Cu2ZnAs2 in P21/c; r²SCAN+rVV10; calculated min. direct gap: 0.35 eV